{"formula": "C14H12MnN6O6", "sg": "P21/c", "xc": "r²SCAN+rVV10", "Curie–Weiss temperature [K]": -0.85}
{"formula": "Y2Mn4Cu3C3", "sg": "C2/c", "xc": "DFT (r2SCAN)", "formation enthalpy [eV/atom]": -0.2}
{"formula": "hexagonal Rb3OI", "sg": "P63/mmc", "xc": "r²SCAN+rVV10", "density of states effective mass for electrons [m_e]": 0.34, "300 K effective density of conduction-band states NC [per cm³]": 5e+18, "spacing of the two lowest CBs [eV]": 0.43, "effective mass of holes [m_e]": 6.2, "mdh* [m_e]": 4.6, "effective density of states in the valence band at 300 K [per cm³]": 2.5e+20}
{"formula": "MgZrNiPt", "sg": "F-43m", "xc": "DFT (r2SCAN)", "real relative permittivity (n² − k²) at 633 nm": -0.24, "imaginary part of the dielectric function at 633 nm": 11}
{"formula": "tetragonal CrFePd4", "sg": "P4/mmm", "xc": "DFT (r2SCAN)", "G-modulus [GPa]": 65.6, "modulus of elasticity in tension [GPa]": 174, "Poisson ratio": 0.33, "ρ_calc [g cm⁻³]": 10.3, "hydrostatic bulk modulus [GPa]": 167, "AU": 0.80}
{"formula": "VO2F", "sg": "P31", "xc": "hybrid DFT (HSE06)", "calculated minimum direct band gap [eV]": 3.49, "calculated electronic band gap Eg with SOC included [eV]": 3.48}
{"formula": "Ba2SrTe3", "sg": "P-3m1", "xc": "r²SCAN+rVV10", "Ba 5p PDOS per atom integrated over occupied states": 6.0, "occupied Ba 5p band centre relative to the VBM [eV]": -12.59, "Te 5s PDOS per atom integrated over occupied states": 1.8, "occupied Te 5s band centre relative to the VBM [eV]": -9.44, "Te 5p PDOS per atom integrated over occupied states": 5.4, "occupied Te 5p band centre relative to the VBM [eV]": -1.08}
{"formula": "orthorhombic Ba4LuSbO8", "sg": "Cmmm", "xc": "r²SCAN shifted to the HSE06 gap", "n∞": 1.92, "high-frequency relative permittivity": 3.68, "refractive index at 589 nm": 1.95, "long-wavelength Δn": 0.028, "optical anisotropy Δn (589 nm)": 0.029, "Abbe number Vd": 42}
{"formula": "Pt5In", "sg": "C2/m", "xc": "DFT (r2SCAN)", "ħω_p [eV]": 5.13, "root-mean-square Fermi velocity [×10⁵ m/s]": 4.04, "electrical resistivity times electron MFP [×10⁻¹⁶ Ω m²]": 8.83, "lowest plasma frequency ωp [eV]": 3.87, "largest principal value of ωp [eV]": 5.70, "best-axis ρλ [×10⁻¹⁶ Ω m²]": 7.59}
{"formula": "rhombohedral Ag6NiF8", "sg": "R-3", "xc": "r²SCAN+U", "hole effective mass mh* in the (001) plane [m_e]": 5.8, "hole mass parallel to the c-axis [m_e]": 6.5}
{"formula": "triclinic Na2CeCuCl8", "sg": "P-1", "xc": "r²SCAN+U+rVV10", "distance between the nearest copper and chlorine atoms [Å]": 2.25, "distance between the nearest cerium and chlorine atoms [Å]": 2.59, "distance between the nearest sodium and chlorine atoms [Å]": 2.72}
{"formula": "TiMo5", "sg": "C2/m", "xc": "DFT (r2SCAN)", "bulk modulus B [GPa]": 244}